Simulation summary

PBEsol run on interstitial-O-containing asymmetric Σ27 GB in bcc Mo, planes (1 -4 1)/(-11 -4 5), misorientation angle 35.4°, rank 18 among 87 sites, lowest MLIP energy first, solute density 0.79 nm⁻² (remark: not checked against measurements; the solute changed the boundary's structure) finished: segregation energy from its most stable site in bulk Mo (negative if bound) = -2.29 eV
r²SCAN run on O diffusion along the coincidence interface of Mo(110) with Ta-terminated WC-type TaN(0001), lattices matched 15:14 by surface cells, in-plane rotation 0.4°, TaN lattice strained to fit by 1.4% and -0.7% (remark: this method missed its lab check; an idealized interface) finished: segregation energy from its most stable site in bulk Mo (negative if bound) = -2.62 eV